According to SCAN, trigonal CsYCdCl6 (P312) (remark: doubtful: it includes the strain energy of another functional's geometry) has a formation energy of -2.2 eV per atom.

At the r²SCAN level, rhombohedral Sn2GeSi (R-3m) (-1.2% (11-20) biaxial strain) shows a lattice constant c of 41.87 Å, a density of 5.083 g/cm³, a mean distance to the nearest neighbour of 2.586 Å, a shortest distance from Sn to its first shell of neighbours of 2.596 Å, a longest distance from Sn to its first shell of neighbours of 2.725 Å and a strain normal to the (11-20) plane of 0.908 %.